- gaseous TaI4, name: tantalum tetraiodide: binary-encounter-Bethe (BEB) theory on Hartree-Fock orbitals with an ωB97M-V threshold (remark: not checked against measurements; its ionization threshold is unsure; Hartree-Fock's electronic state may differ from DFT's) maximum total ionisation cross section by electron impact 24.3 Å², incident electron energy at maximum ionization cross section 56 eV
- gaseous GaEt, name: ethylgallium: binary-encounter-Bethe (BEB) theory on Hartree-Fock orbitals with an ωB97M-V threshold (remark: not checked against measurements) maximum total ionisation cross section by electron impact 9.40 Å², incident electron energy at maximum ionization cross section 68 eV
- gaseous Ru(CO)2(PF3), name: dicarbonyl(trifluorophosphine)ruthenium: binary-encounter-Bethe (BEB) theory on Hartree-Fock orbitals with an ωB97M-V threshold (remark: not checked against measurements; Hartree-Fock's electronic state may differ from DFT's) maximum total ionisation cross section by electron impact 15.6 Å², incident electron energy at maximum ionization cross section 96 eV
- gaseous Ta(NH2)2, name: diamidotantalum: binary-encounter-Bethe (BEB) theory on Hartree-Fock orbitals with an ωB97M-V threshold (remark: not checked against measurements; Hartree-Fock's electronic state may differ from DFT's) maximum total ionisation cross section by electron impact 11.0 Å², incident electron energy at maximum ionization cross section 66 eV
- gaseous Mo(OH)4, name: tetrahydroxomolybdenum: binary-encounter-Bethe (BEB) theory on Hartree-Fock orbitals with an ωB97M-V threshold (remark: not checked against measurements; Hartree-Fock's electronic state may differ from DFT's) maximum total ionisation cross section by electron impact 11.1 Å², incident electron energy at maximum ionization cross section 96 eV
- gaseous SnMe2Br2, name: dibromodimethyltin: binary-encounter-Bethe (BEB) theory on Hartree-Fock orbitals with an ωB97M-V threshold (remark: not checked against measurements) maximum total ionisation cross section by electron impact 17.2 Å², incident electron energy at maximum ionization cross section 64 eV
- gaseous MoCl4(NH2), name: amidotetrachloromolybdenum: binary-encounter-Bethe (BEB) theory on Hartree-Fock orbitals with an ωB97M-V threshold (remark: not checked against measurements; its ionization threshold is unsure; Hartree-Fock's electronic state may differ from DFT's) maximum total ionisation cross section by electron impact 18.5 Å², incident electron energy at maximum ionization cross section 74 eV
- gaseous PH2(NMe2), name: (dimethylamino)phosphine: binary-encounter-Bethe (BEB) theory on Hartree-Fock orbitals with an ωB97M-V threshold (remark: not checked against measurements) maximum total ionisation cross section by electron impact 11.9 Å², incident electron energy at maximum ionization cross section 71 eV
- gaseous CHClI, name: chloroiodomethyl radical: binary-encounter-Bethe (BEB) theory on Hartree-Fock orbitals with an ωB97M-V threshold (remark: not checked against measurements) maximum total ionisation cross section by electron impact 10.4 Å², incident electron energy at maximum ionization cross section 63 eV
- gaseous SiH3(tBu), name: (tert-butyl)silane: binary-encounter-Bethe (BEB) theory on Hartree-Fock orbitals with an ωB97M-V threshold (remark: not checked against measurements) maximum total ionisation cross section by electron impact 14.8 Å², incident electron energy at maximum ionization cross section 72 eV
- gaseous AsH2(SiH3), name: (silyl)arsine: binary-encounter-Bethe (BEB) theory on Hartree-Fock orbitals with an ωB97M-V threshold (remark: not checked against measurements) maximum total ionisation cross section by electron impact 9.27 Å², incident electron energy at maximum ionization cross section 58 eV
- gaseous AlMe2(OMe), name: methoxodimethylaluminium: binary-encounter-Bethe (BEB) theory on Hartree-Fock orbitals with an ωB97M-V threshold (remark: not checked against measurements) maximum total ionisation cross section by electron impact 13.1 Å², incident electron energy at maximum ionization cross section 74 eV
- gaseous AlCl2(NHMe), name: dichloro(methylamido)aluminium: binary-encounter-Bethe (BEB) theory on Hartree-Fock orbitals with an ωB97M-V threshold (remark: not checked against measurements) maximum total ionisation cross section by electron impact 13.6 Å², incident electron energy at maximum ionization cross section 72 eV
- gaseous Mn(OH)(CO)3, name: tricarbonyl(hydroxo)manganese: binary-encounter-Bethe (BEB) theory on Hartree-Fock orbitals with an ωB97M-V threshold (remark: not checked against measurements; its ionization threshold is unsure; Hartree-Fock's electronic state may differ from DFT's) maximum total ionisation cross section by electron impact 12.2 Å², incident electron energy at maximum ionization cross section 104 eV
- gaseous In(OiPr)3, name: triisopropoxoindium: binary-encounter-Bethe (BEB) theory on Hartree-Fock orbitals with an ωB97M-V threshold (remark: not checked against measurements) maximum total ionisation cross section by electron impact 32.4 Å², incident electron energy at maximum ionization cross section 82 eV
- gaseous FeI2(CO)2, name: dicarbonyldiiodoiron: binary-encounter-Bethe (BEB) theory on Hartree-Fock orbitals with an ωB97M-V threshold (remark: not checked against measurements; its ionization threshold is unsure; Hartree-Fock's electronic state may differ from DFT's; a ground state's spin is unsure) maximum total ionisation cross section by electron impact 17.8 Å², incident electron energy at maximum ionization cross section 66 eV
- gaseous CoOBr2, name: dibromooxocobalt: binary-encounter-Bethe (BEB) theory on Hartree-Fock orbitals with an ωB97M-V threshold (remark: not checked against measurements; its ionization threshold is unsure; Hartree-Fock's electronic state may differ from DFT's) maximum total ionisation cross section by electron impact 10.8 Å², incident electron energy at maximum ionization cross section 73 eV
- gaseous Ta(OMe), name: methoxotantalum: binary-encounter-Bethe (BEB) theory on Hartree-Fock orbitals with an ωB97M-V threshold (remark: not checked against measurements; Hartree-Fock's electronic state may differ from DFT's) maximum total ionisation cross section by electron impact 10.2 Å², incident electron energy at maximum ionization cross section 64 eV
- gaseous AlH3(AsH3), name: (arsine)trihydridoaluminium: binary-encounter-Bethe (BEB) theory on Hartree-Fock orbitals with an ωB97M-V threshold (remark: not checked against measurements) maximum total ionisation cross section by electron impact 9.81 Å², incident electron energy at maximum ionization cross section 56 eV
- gaseous MoCl5(NHMe), name: pentachloro(methylamido)molybdenum: binary-encounter-Bethe (BEB) theory on Hartree-Fock orbitals with an ωB97M-V threshold (remark: not checked against measurements; Hartree-Fock's electronic state may differ from DFT's) maximum total ionisation cross section by electron impact 23.7 Å², incident electron energy at maximum ionization cross section 74 eV
- gaseous Pt(CO)2(NCMe), name: (acetonitrile)dicarbonylplatinum: binary-encounter-Bethe (BEB) theory on Hartree-Fock orbitals with an ωB97M-V threshold (remark: not checked against measurements; Hartree-Fock's electronic state may differ from DFT's) maximum total ionisation cross section by electron impact 18.0 Å², incident electron energy at maximum ionization cross section 82 eV
- gaseous AsH2Ph, name: phenylarsine: binary-encounter-Bethe (BEB) theory on Hartree-Fock orbitals with an ωB97M-V threshold (remark: not checked against measurements) maximum total ionisation cross section by electron impact 17.1 Å², incident electron energy at maximum ionization cross section 69 eV
- gaseous GaCl2Br, name: bromodichlorogallium: binary-encounter-Bethe (BEB) theory on Hartree-Fock orbitals with an ωB97M-V threshold (remark: not checked against measurements) maximum total ionisation cross section by electron impact 12.1 Å², incident electron energy at maximum ionization cross section 70 eV
- gaseous GeH2(C2H4), name: (ethylene)dihydridogermanium: binary-encounter-Bethe (BEB) theory on Hartree-Fock orbitals with an ωB97M-V threshold (remark: not checked against measurements) maximum total ionisation cross section by electron impact 10.0 Å², incident electron energy at maximum ionization cross section 61 eV